According to r2SCAN, La-doped layered hexagonal Al₀.₆₇Sc₀.₃₃N (16.7% of cation sites, layers held flat) (0% biaxial strain relative to the wurtzite phase's (0001) plane, one Al₂₄Sc₁₆La₈N₄₈ SQS cell) (remark: not checked against measurements) has an a-axis length of 3.423 angstrom and a c of 4.918 angstrom.